First-principles data

formula & symmetry & theory & remark & E$_{form}$ [eV/atom] \\
\hline
pyrite-type NiAs$_2$ & Pa-3 & PBE & doubtful: it includes the strain energy of another functional's geometry & -0.23 \\